{"compound": "reaction 4 Ti(CH3)Cl3(g) + 3/2 (CH3)2NNH2(g) → TiN(s) + 3 TiCl4(g) + 1/2 HN(CH3)2(g) + CH3NCH2(g) + 2 CH3(g) + 2 CH4(g) + 1/2 NH3(g)", "method": "optB88-vdW//rev-vdW-DF2", "remark": "this method missed its lab check, putting depositions too far uphill", "electronic energy change of the reaction, ΔE [eV]": -1.84, "reaction Gibbs energy at 200 °C with all gaseous species at partial pressures of 1 bar [eV]": -4.02, "reaction Gibbs energy at 300 °C with all gaseous species at partial pressures of 1 bar [eV]": -4.41, "reaction Gibbs energy at 400 °C with all gaseous species at partial pressures of 1 bar [eV]": -4.80}
{"compound": "GaAl7N8", "space_group": "Cm", "system": "Ba on Al's site, an ordered alloy, on the 2a site with 4 N neighbours at a mean 1.90 Å", "method": "HSE", "remark": "a lower state may be missing; a further charge may be stable; not checked against measurements", "maximum stable charge state, q_max [e]": 2, "lowest charge state that is stable [e]": -1}
{"compound": "NbSi2", "space_group": "P6222", "system": "dissolved W, rich limits set by the pure elements or spontaneous vacancies, ignoring other compounds", "method": "r²SCAN", "remark": "not checked against measurements", "equilibrium interstitial diffusion activation energy Q in the Nb-rich limit, measured from its lowest-energy site [eV]": 5.16, "equilibrium interstitial diffusion activation energy Q in the Si-rich limit, measured from its lowest-energy site [eV]": 6.76}
{"compound": "WCl6* → WCl5* + Cl* over Si-terminated tetragonal WSi2(112) in the presence of 4.8 CH3 per nm²", "system": "surface cell area 1.24 nm²", "method": "harmonic transition-state theory on r2SCAN+rVV10//rev-vdW-DF2", "remark": "the same calculation in rev-vdW-DF2 missed its lab check on clean surfaces' barriers; includes a transfer of charge that depends on the cell, and is probably overstated; the barrier may be too high, as the path starts above the reactants' lowest state; the layer rearranges into a higher form than its reference, and a lower one may exist", "base-10 logarithm of the forward reaction rate constant in s⁻¹ at 200 °C": 5.9, "base-10 logarithm of the forward reaction rate constant in s⁻¹ at 300 °C": 7.1, "base-10 logarithm of the forward reaction rate constant in s⁻¹ at 400 °C": 7.9}
{"compound": "wurtzite AlN", "space_group": "P63mc", "system": "vanadium (V, which isn't a vacancy) on Al's site, net spin 0 μB at charge +2 and 1 μB at charge +1", "method": "HSE", "remark": "such values missed their lab check", "emission linewidth at 0 K for electron capture by the +2 charge state [eV]": 0.64}
{"compound": "reaction CpH* → (Cp)* + H* on Al/Cu-terminated η2-CuAl(001) (axes b < c < a)", "method": "rev-vdW-DF2", "remark": "not checked against measurements", "reaction energy at infinite separation of the adsorbed species [eV]": 0.22}
{"compound": "In-Ga-Zn oxide (amorphous, 2:1:2 metal atomic ratio)", "system": "O atom (bonded to 1 In and 2 Zn at 1.91 to 2.07 Å), melt-quench model no. 7, without defects", "method": "r²SCAN", "remark": "such values missed their lab check; a learned potential made the glass", "C_Q(¹⁷O) [MHz]": 4.97, "EFG tensor asymmetry": 0.53}
{"compound": "intermediate of the gas-phase ligand exchange Ir(Me-amd)(CO)2 + AlCl3 → IrCl(CO)2 + Al(Me-amd)Cl2", "system": "singlet, with both the old and the new bonds; Me-amd: N,N'-dimethylacetamidinate", "method": "PBE0-D3(BJ)//ωB97X-D3(BJ)", "remark": "not checked against measurements", "enthalpy change from the free reactants at 298 K [kJ/mol]": -162.3}
{"compound": "a-GaZnO (Ga:Zn = 5:1)", "system": "O atom (bonded to 3 Ga; 2.25 Å from the defect) at an O vacancy (charge 0; the missing O was bonded to 3 Ga; nearest metals Ga at 1.6 Å, Ga at 1.7 Å, Ga at 2.3 Å, Ga at 3.2 Å and Ga at 3.3 Å)", "method": "LAK on r2SCAN geometries", "remark": "such values missed their lab check; a learned potential made the glass; includes a lasting rearrangement of the glass; the sign means little, as η is near 1", "C_Q(¹⁷O) [MHz]": 5.07}
{"compound": "Sr-substituted polar orthorhombic HfO2 with Sr on 3.12% of cation sites, having compensating vacancies on 1.56% and uncompensated vacancies on 3.12% of its O sites", "system": "stress-free, one Hf31SrO61 SQS, monodomain, 1 = long axis, 3 = polarization direction with fluorite as the nonpolar reference", "method": "GGA-PBEsol", "remark": "not checked against measurements", "piezoelectric stress coefficient e33 [C/m2]": -1.47, "piezoelectric stress coefficient e31 [C/m2]": -1.27, "piezoelectric stress coefficient e32 [C/m2]": -1.36, "piezoelectric stress coefficient e15 [C/m2]": -0.20, "piezoelectric stress coefficient e24 [C/m2]": 0.58}
{"compound": "H-modified monolayer MoS2 (1.4 H/nm²)", "system": "recoil ejection of SH from the surface, outward momentum normal to the surface imparted to the entire SH moiety, attached via 3 S–Mo bonds with its S lying 1.06 Å beneath the topmost atom, 1.40 nm² simulation cell, 0 K", "method": "HSE06 on r2SCAN geometries", "remark": "not checked against measurements", "frozen-fragment dissociation energy for loss of neutral SH [eV]": 2.97}
{"compound": "monoclinic ZrO2", "space_group": "P21/c", "system": "Ca on Zr's site next to interstitial H, charge 0, spin 1/2, about C1 symmetry, nucleus: O with 1 H at 1.83 Å, 2 Zr at 2.02 to 2.09 Å and 1 Ca at 2.25 Å, 2.77 Å from the atom with the most spin", "method": "DD-PBE0 on HSE06 geometries", "remark": "this charge is never the stable one", "¹⁷O A_iso [MHz]": -3.68, "anisotropic part b of the ¹⁷O hyperfine interaction (A∥ = a_iso + 2b) [MHz]": -3.39, "nuclear quadrupole coupling constant of ¹⁷O [MHz]": 1.52, "spin-up minus spin-down electron count in the atom's Voronoi cell [electrons]": 0.018}